DFT results

With DFT-HSE06, we obtain for interstitial Fe in zinc-blende ZnSe (F-43m) (charge +1, 3 unpaired electrons) a distance from Fe to Se (the 4th to 6th nearest Se) of 2.87 Å and a stretching force constant between Fe and Se (the 4th to 6th nearest Se) of 0.8 eV/Å².